First-principles data

Si: silicon with 1 B and 3 N added, and 3 Si removed, structure 653fd5 by PBEsol => energy from the start 1.26 eV